We ran B3LYP-D4/C-PCM with 12 explicit outer waters on the aqueous [Fe(C<sub>2</sub>H<sub>4</sub>NO<sub>2</sub>)(H<sub>2</sub>O)<sub>4</sub>]²⁺ ion (octahedral, sextet, ligand bound by 1 O on N and 1 carbonyl O, protonated at amide N; ligand, in any protonation state: acetohydroxamate) and found that its mean bond length from Fe to the ligand's O on N is 1.982 Å, its mean bond length from Fe to the ligand's carbonyl O is 2.072 Å, its average Fe–O distance to the coordinated water molecules is 2.067 Å, its count of donated hydrogen bonds to outer-sphere water is 8 and its number of HOH···solute hydrogen bonds from the outer waters is 5.